Simulation summary

α-cristobalite SiO2(101) with 4.9 single silanols per nm², band of the O-H stretch of weakly hydrogen-bonded OH bonded to Si (one mode per cell) at the reacting site after the step O-H* + Hf(OiPr)4 → O-Hf(OiPr)3* + iPrOH, 1.6 nm² cell by r2SCAN+rVV10 (remark: such values missed their lab check in r2SCAN+rVV10; the product may have lower forms; rough for a hydrogen-bonded group) => anharmonic wavenumber (Morse estimate) 3551 cm-1